Simulation summary

In experiments on MgAl2O4 (cubic spinel, Fd-3m), the refractive index is 1.72 (ceramic). MgAl2O4 [Cmcm] was studied in HSE06+BSE, where its refractive index at λ = 589 nm from the Bethe–Salpeter equation equals 1.800.
Ba3S2Se [P-3m1, No. 164] was studied in HSE06+BSE, where its refractive index at λ = 589 nm from the Bethe–Salpeter equation equals 2.503.
SrAlInSnO6 [R3, No. 146] (+1% isotropic strain within the (11-20) plane) was studied in HSE06+BSE, where its refractive index at λ = 589 nm from the Bethe–Salpeter equation equals 1.951.
Experiment gives unstrained ZnAl2O4 (spinel, Fd-3m) a refractive index of 1.805 (at 589 nm, artificial). Within HSE06+BSE, ZnAl2O4 spinel [Fd-3m] (-2.25% uniaxial strain along [110], other dimensions held) is found to have a refractive index at λ = 589 nm from the Bethe–Salpeter equation of 1.825.
Within HSE06+BSE, Al6N5P [P31m, No. 157] (-2.4% isotropic strain within the (0001) plane) is found to have a refractive index at λ = 589 nm from the Bethe–Salpeter equation of 2.420.
Ba2OS [R-3m, No. 166] was studied in HSE06+BSE, where its refractive index at λ = 589 nm from the Bethe–Salpeter equation equals 2.388.
Li2CaOTe [P4/mmm, No. 123] was studied in HSE06+BSE, where its refractive index at λ = 589 nm from the Bethe–Salpeter equation equals 2.688.
Measurements on GaN (P63mc) find a refractive index of 2.33. Within HSE06+BSE, NaCl-type GaN is found to have a refractive index at λ = 589 nm from the Bethe–Salpeter equation of 2.817.
Be4SO3 [Amm2, No. 38] was studied in HSE06+BSE, where its refractive index at λ = 589 nm from the Bethe–Salpeter equation equals 2.017.
Within HSE06+BSE, CsK3H4O4 [P1, No. 1] is found to have a refractive index at λ = 589 nm from the Bethe–Salpeter equation of 1.734.
Within HSE06+BSE, Sr2CaB2O6 [C2/m, No. 12] is found to have a refractive index at λ = 589 nm from the Bethe–Salpeter equation of 1.857.
CdBeSSe [Pmn21, No. 31] was studied in HSE06+BSE, where its refractive index at λ = 589 nm from the Bethe–Salpeter equation equals 2.675.
When Al2SiO5 (Pnnm) is measured, the refractive index is 1.639 (andalusite). Al2SiO5 [Pnnm, No. 58] was studied in HSE06+BSE, where its refractive index at λ = 589 nm from the Bethe–Salpeter equation equals 1.685.
Within HSE06+BSE, RaSrBr4 [R-3m] (+2% biaxial strain in the (0001) plane) is found to have a refractive index at λ = 589 nm from the Bethe–Salpeter equation of 1.955.
Experimentally, AlP (F-43m) has a refractive index of 3 (zincblende, at 500 nm). zinc-blende AlP [F-43m, No. 216] was studied in HSE06+BSE, where its refractive index at λ = 589 nm from the Bethe–Salpeter equation equals 3.100.
BeZnSe2 [Pmn21] was studied in HSE06+BSE, where its refractive index at λ = 589 nm from the Bethe–Salpeter equation equals 2.770.
the yttrium gallium oxide Y3GaO6 [Cmc21, No. 36] (at 12 gigapascals) was studied in HSE06+BSE, where its refractive index at λ = 589 nm from the Bethe–Salpeter equation equals 2.054.
In experiments on AlN (P63mc), the refractive index is 2.15 (at 413.3 nm). wurtzite AlN was studied in HSE06+BSE, where its refractive index at λ = 589 nm from the Bethe–Salpeter equation equals 2.265.
the calcium cadmium oxide Ca2CdO3 [P-3m1, No. 164] was studied in G0W0+BSE, where its refractive index at λ = 589 nm from the Bethe–Salpeter equation equals 2.104.
the francium cesium iodide FrCs3I4 [Cmmm, No. 65] was studied in HSE06+BSE, where its refractive index at λ = 589 nm from the Bethe–Salpeter equation equals 1.891.
Within HSE06+BSE, Li2ClBr [R-3m, No. 166] is found to have a refractive index at λ = 589 nm from the Bethe–Salpeter equation of 1.967.
Within HSE06+BSE, KYO2 [P63/mmc] is found to have a refractive index at λ = 589 nm from the Bethe–Salpeter equation of 1.986.
MgZn3O4 [Cmmm] (-0.8% uniaxial strain along [100]) was studied in HSE06+BSE, where its refractive index at λ = 589 nm from the Bethe–Salpeter equation equals 2.088.
GeSiO4 [Cmmm] was studied in HSE06+BSE, where its refractive index at λ = 589 nm from the Bethe–Salpeter equation equals 1.932.